DFT results

H_O substitution in the TiN(001)/amorphous HfO$_2$/TiN(001) sandwich, at interface 1, 1.8 Å away from the last atomic plane of the electrode, bonded to 2×Hf and 1×Ti, 8.6×10¹³ cm⁻² by LAK (remark: one site in one model; only its sign was checked against measurements) -> ΔSBH for electrons (positive = increase in effective work function) -0.09 eV